Computed values

crystal; system; theory; remark; segregation energy from its most stable form, off the lattice sites beside an empty Si site, in bulk NiSi2 (negative if bound) (most stable site) [eV]
W replacing Si at the Σ11 (113)[1-10] STGB in fluorite-structure NiSi2; one solute atom per 0.72 nm²; RPBE; not checked against measurements; -0.69